First-principles data

formula	system	method	remark	adsorption energy for molecular (undissociated) adsorption, negative if favourable [eV]
a-SiO2 (4.1 OH/nm²)	H2 adsorbed on a full inhibitor layer of HCOOH (bound by HCOOH + OH* → CHO2* + H2O; 4.1 per nm²), simulation cell cross-section 1.45 nm²	ωB97M-V//r²SCAN+rVV10	r2SCAN+rVV10 missed its lab check on layers' densities and losses; one patch of a glass that a learned potential made; the slab has a lower form	-0.10